Calculated properties

## low quartz (SiO₂), native O interstitial, μ_tot(q = 0) = 0 μB, μ_tot(q = -1) = 1 μB
r²SCAN results
remark: a lower electronic state was found; from an extrapolated curve; such values missed their lab check
ΔE_rel at q = -1, initial geometry q = 0: 5.66 eV
Huang–Rhys factor for lattice relaxation after the charge-state change 0 → -1, evaluated in charge state -1: 110

## amorphous In-Zn oxide (In:Zn = 1:1), O atom (bonded to 2 In and 2 Zn; 3.20 Å from the defect) at an O vacancy holding one H (charge +1; as H on metal; the missing O was bonded to 4 In; nearest metals In at 2.1 Å, In at 2.1 Å, In at 2.4 Å, In at 2.5 Å and In at 3.6 Å)
r²SCAN results
remark: such values missed their lab check; a learned potential made the glass
C_Q(¹⁷O): -1.81 MHz
asymmetry parameter of the nuclear quadrupole interaction: 0.69